Within LDA, tetragonal AsTaY (space group I4/mmm, tetragonal) (+2.25% biaxial strain in the (001) plane, other dimensions held) is found to have a near-Fermi-level density of states (DOS, window half-width ≈ 0.2 eV) of 0.670 states/eV per atom. Within MVS, orthorhombic CuO3V (space group Cmcm, orthorhombic) is found to have a near-Fermi-level density of states (DOS, window half-width ≈ 0.2 eV) of 0.240 states/eV per atom. LaSc2Ga3 (space group P4/mmm) (+1.6% biaxial strain in the (001) plane, other dimensions held) was studied in rev-vdW-DF2, where its near-Fermi-level density of states (DOS, window half-width ≈ 0.2 eV) equals 0.536 states/eV per atom, its elastic strain energy equals 4.537 meV atom⁻¹ and its ⟨σ∥⟩ (tension positive) equals 2.299 GPa. Within r²SCAN, TiTaCr4 (space group F-43m) (+1% biaxial strain in the (110) plane) is found to have a near-Fermi-level density of states (DOS, window half-width ≈ 0.2 eV) of 0.568 states/eV per atom, an elastic strain energy of 3.059 meV atom⁻¹ and a ⟨σ∥⟩ (tension positive) of 3.605 GPa. Within mBEEF, rhombohedral BY2 (space group R-3m, rhombohedral) (on the lattice of Y2C) is found to have a near-Fermi-level density of states (DOS, window half-width ≈ 0.2 eV) of 1.631 states/eV per atom and a mean Fermi velocity ⟨vF⟩ of 1.774 10⁵ m/s. Within HSE06, tetragonal SiTi3Zn2 (space group P4/mmm, tetragonal) is found to have a near-Fermi-level density of states (DOS, window half-width ≈ 0.2 eV) of 0.526 states/eV per atom. Within HSE06, tetragonal AlAuSc2 (space group P4/mmm, tetragonal) is found to have a near-Fermi-level density of states (DOS, window half-width ≈ 0.2 eV) of 0.441 states/eV per atom and a mean Fermi velocity ⟨vF⟩ of 5.415 10⁵ m/s. monoclinic Al2Cu2Ru (space group Cm, monoclinic) was studied in HSE06, where its near-Fermi-level density of states (DOS, window half-width ≈ 0.2 eV) equals 0.198 states/eV per atom. Within PBEsol, trigonal Au2GaHgZn (space group P3m1, trigonal) is found to have a near-Fermi-level density of states (DOS, window half-width ≈ 0.2 eV) of 0.279 states/eV per atom. AlP2 (space group P6/mmm) was studied in HSE06 (remark: doubtful: the k-mesh, or the interpolation on it, may be too coarse), where its near-Fermi-level density of states (DOS, window half-width ≈ 0.2 eV) equals 0.323 states/eV per atom. orthorhombic ClH2Tl3 (space group Immm, orthorhombic) (at 1.5 GPa) was studied in r²SCAN, where its near-Fermi-level density of states (DOS, window half-width ≈ 0.2 eV) equals 0.235 states/eV per atom. Li2AgAs (space group P63/mmc) was studied in HSE06, where its near-Fermi-level density of states (DOS, window half-width ≈ 0.2 eV) equals 0.031 states/eV per atom, its GH equals 25.07 GPa, its polycrystalline Young's modulus (Hill) equals 64.18 GPa, its second-order elastic constant C11 equals 109.0 GPa, its second-order elastic constant C12 equals 60.61 GPa and its second-order elastic constant C13 equals 7.15 GPa. hexagonal AlB2Hf4Te (space group P-6m2, hexagonal) was studied in AM05, where its near-Fermi-level density of states (DOS, window half-width ≈ 0.2 eV) equals 0.535 states/eV per atom. Within rev-vdW-DF2, orthorhombic CdO6PtSn2 (space group Cmmm, orthorhombic) (at 6 GPa) is found to have a near-Fermi-level density of states (DOS, window half-width ≈ 0.2 eV) of 0.074 states/eV per atom. Within HSE06, orthorhombic Ca2NiPdZn (space group Imm2, orthorhombic) (at 20 GPa) is found to have a near-Fermi-level density of states (DOS, window half-width ≈ 0.2 eV) of 0.336 states/eV per atom. Within HISS, cubic Ag2InMg (space group Fm-3m, cubic) is found to have a near-Fermi-level density of states (DOS, window half-width ≈ 0.2 eV) of 0.174 states/eV per atom and a mean Fermi velocity ⟨vF⟩ of 16.66 10⁵ m/s. Within HSE06, tetragonal PdZr2 (space group I4/mcm, tetragonal) is found to have a near-Fermi-level density of states (DOS, window half-width ≈ 0.2 eV) of 0.782 states/eV per atom, a second-order elastic constant C11 of 156.1 GPa, a second-order elastic constant C12 of 158.6 GPa, a second-order elastic constant C13 of 83.46 GPa, a second-order elastic constant C33 of 209.8 GPa and a second-order elastic constant C44 of 5.44 GPa. Within LDA, hexagonal AlO2STi4 (space group P-6m2, hexagonal) is found to have a near-Fermi-level density of states (DOS, window half-width ≈ 0.2 eV) of 0.709 states/eV per atom. Within r²SCAN, tetragonal Au2BaGaMg (space group I-4m2, tetragonal) is found to have a near-Fermi-level density of states (DOS, window half-width ≈ 0.2 eV) of 0.507 states/eV per atom, a Drude plasma energy ħω_p averaged over directions of 4.611 eV, a Drude ħω_p (ab-plane component) of 5.141 eV, a c-axis unscreened plasma energy of 3.304 eV, a mean ρ0 × λ over crystal directions of 15.87 10⁻¹⁶ Ω m² and a basal-plane ρλ of 12.76 10⁻¹⁶ Ω m². Within r2SCAN+SOC, YPdZnGe2 (space group I-4m2) is found to have a near-Fermi-level density of states (DOS, window half-width ≈ 0.2 eV) of 0.198 states/eV per atom. La2NiSi3 (space group Pmm2) was studied in MS-PBEl, where its near-Fermi-level density of states (DOS, window half-width ≈ 0.2 eV) equals 0.459 states/eV per atom. B19 MoPt (-1.6% biaxial strain in the (010) plane) was studied in LDA, where its near-Fermi-level density of states (DOS, window half-width ≈ 0.2 eV) equals 0.776 states/eV per atom and its mean Fermi velocity ⟨vF⟩ equals 3.506 10⁵ m/s. cubic GaMgZn (space group F-43m, cubic) was studied in r²SCAN, where its near-Fermi-level density of states (DOS, window half-width ≈ 0.2 eV) equals 0.317 states/eV per atom, its mean Fermi velocity ⟨vF⟩ equals 10.65 10⁵ m/s, its Drude plasma energy ħω_p averaged over directions equals 7.428 eV and its mean ρ0 × λ over crystal directions equals 10.35 10⁻¹⁶ Ω m². Within PBEsol, trigonal Au4CuIn (space group P3m1, trigonal) is found to have a near-Fermi-level density of states (DOS, window half-width ≈ 0.2 eV) of 0.275 states/eV per atom, a Drude plasma energy ħω_p averaged over directions of 6.755 eV, a Drude ħω_p (ab-plane component) of 6.701 eV, a c-axis unscreened plasma energy of 6.861 eV, a mean ρ0 × λ over crystal directions of 11.46 10⁻¹⁶ Ω m² and a basal-plane ρλ of 10.92 10⁻¹⁶ Ω m².